RPBE at r²SCAN's lattice predicts that a Si–vacancy defect pair (Si_La–Va_La) in A-type lanthanum oxide (charge -2, C1 but nearly Cs symmetry) has an average Si–O bond length over 4 bonds to the defect Si of 1.669 angstrom.